Computed values

DFT-r2SCAN run on Zr2Ge (P4/nmm, No. 129) finished: density = 7.002 g/cc, average nearest-neighbor distance = 2.805 Å, a-axis lattice constant = 3.955 Å, c = 7.737 Å, Zr-site bond distance averaged over the first neighbor shell = 2.855 Å
DFT-r2SCAN run on Hf2Nb2CN3 (P4mm, No. 99) finished: density = 10.88 g/cc, average nearest-neighbor distance = 2.184 Å, a-axis lattice constant = 3.174 Å, c = 9.043 Å, mean distance d_avg of the 6 nearest atoms from the Hf site = 2.243 Å
MS1 run on ordered InP0.25As0.25Sb0.5 (Pmm2, No. 25), at 3 gigapascals (remark: doubtful: the gap is so narrow that the bands may be crossed or inverted) finished: calculated energy band gap = 0.1 eV
PBEsol+DMFT run on BaPdO3 (P6_3mc, No. 186), under uniaxial strain of -2.4% in the [11-20] direction finished: max. long-lived d moment (PM state) = 0.006 Bohr magnetons, largest unscreened (instantaneous) d-shell local moment = 1.109 Bohr magnetons
SevenNet-l3i5 (machine-learned potential) run on ordered Cs0.5Rb1.5CoO2 (Amm2, No. 38) finished: bulk modulus B0 = 26 GPa
DFT-r2SCAN run on Fr2Ag3I2Br3 (C2/m, No. 12) finished: lowest Γ-point phonon frequency excluding acoustic modes (imaginary reported as negative) = -29.96 cm-1, one-third of the trace of the high-frequency dielectric tensor = 3.664, long-wavelength index of refraction (isotropic average) = 1.914
DFT-r2SCAN run on In5Al2As4P3 (R3m, No. 160), +6.75% shear deformation between [1-100] and [0001] finished: lowest Γ-point phonon frequency excluding acoustic modes (imaginary reported as negative) = 27.45 cm-1
PET-OMat-S (machine-learned potential) run on Mg2InHf3Ir6 (Immm, No. 71) finished: lowest Γ-point phonon frequency excluding acoustic modes (imaginary reported as negative) = 86.48 cm-1
DFT-PBEsol run on Ta3MoGa2C2 (P3m1, No. 156) finished: formation energy from the elements = -0.5 eV per atom
vdW-DF run on BaGa4 (I4/mmm, No. 139) finished: formation energy from the elements = -0.5 eV per atom
DFT (LDA) run on Sn3TeSe5 (R3, No. 146), (0001) in-plane biaxial strain of -0.75% finished: strain energy per atom = 0.973 meV atom⁻¹, direction-averaged in-plane stress σip (positive for tension) = -0.799 GPa
DFT-PBEsol run on Mg4CuAl (I422, No. 97) finished: V/N = 19 A^3/atom
PET-OMat-S (machine-learned potential) run on Al5N2P2Sb (R3m, No. 160), under uniaxial strain of +0.75% in the [11-20] direction finished: lowest Γ-point phonon frequency excluding acoustic modes (imaginary reported as negative) = 54.23 cm-1
BEEF-vdW run on VBiTe (Pmn21) (remark: not the ground state) finished: formation energy from the elements = 0.0 eV per atom
r²SCAN+SOC run on Zr3Ti3Zn2Si (P-62m, No. 189) finished: near-Fermi-level density of states (DOS, window half-width ≈ 0.2 eV) = 1.277 states/eV per atom
PET-OMat-S+D3(BJ) (machine-learned potential) run on Mg2HgO3 (C2/c, No. 15) finished: V/N = 11 A^3/atom
DFT (LDA) run on CO2 (Cc) (remark: doubtful: it includes the strain energy of another functional's geometry) finished: formation energy from the elements = -1.2 eV per atom
DFT-PBEsol run on Ge4Si3C (Pm, No. 6), (100) plane strained biaxially by -3.6%, remaining dimensions unchanged finished: near-Fermi-level density of states (DOS, window half-width ≈ 0.2 eV) = 0.181 states/eV per atom, strain energy per atom = 33.32 meV atom⁻¹, direction-averaged in-plane stress σip (positive for tension) = -8.397 GPa
DFT-PBEsol run on Rb3K3OTe2 (Fmm2, No. 42) finished: formation energy from the elements = -1.0 eV per atom
r²SCANh run on Ga3BN2P2 (P-4m2, No. 115) finished: calculated energy band gap = 1.1 eV
HISS run on ordered ZnSe0.25Te0.75 (R3m, No. 160) finished: V/N = 27 A^3/atom
r²SCAN+D3(BJ) run on NbOClBr2 (C2, No. 5), under uniaxial strain of -1.6% in the [100] direction (remark: without LO-TO splitting) finished: highest optical phonon frequency at Γ = 653 cm-1
MACE-MPA-0 (machine-learned potential) run on YAgO2 (C2/m, No. 12) finished: lowest Γ-point phonon frequency excluding acoustic modes (imaginary reported as negative) = 84.83 cm-1
PET-OMat-S (machine-learned potential) run on CaYCuZn (F-43m) finished: V/N = 22 A^3/atom